a single Ta adatom on suspended single-layer 1H-MoS2 containing one S vacancy in its upper face, at 4% biaxial tension (at the transition state for passing through) was studied in r2SCAN+rVV10, where its distortion energy of the sheet equals 5.91 eV.

one Cs atom on free-standing monolayer 1T-ZrS2 with two S vacancies, one in each face and as close as they can be (at the transition state for passing through) was studied in r2SCAN+rVV10, where its distortion energy of the sheet equals 2.15 eV.